Simulation summary

Compound; Symmetry; Method; Remark; Magnetization M [Bohr magnetons per atom]
orthorhombic LuZr2Ti3CuTe2; Amm2, #38; r²SCAN+rVV10; the magnetic order is undecided; 0.0
rhombohedral Ba3V2O8; R-3m, #166; r²SCAN+U; -; 0.0
hexagonal LiBaSn; P63/mmc, #194; r²SCAN; -; 0.3
SrSi4O9; P-6c2; HSE06; -; 0.0
Ag2Au3Ga; C2/c; r²SCAN; -; 0.0
monoclinic ZrSn2O6; C2/m, #12; r²SCAN; -; 0.0
ScOF; P-6m2; r²SCAN; -; 0.0
trigonal GeW6O14; P3, #143; r²SCAN+U; -; 0.0
NdHfSi4C2N5; Cc; r²SCAN; 4f moments left out; 0.0
orthorhombic NdAsSe; Pnma, #62; r²SCAN; 4f moments left out; 0.0
tetragonal TaAu; P4/nmm, #129; r²SCAN; the magnetic order is undecided; 0.0
hexagonal Zr2ZnO; P63/mmc, #194; r²SCAN; -; 0.0
rhombohedral VW2B6; R-3m, #166; r²SCAN; -; 0.0
LiZn4GaN4; C2; HSE06; -; 0.0
Nd2LuGa5O12; I4122; r²SCAN; 4f moments left out; 0.0
orthorhombic CsGaP2; Cmme, #67; r²SCAN; -; 0.0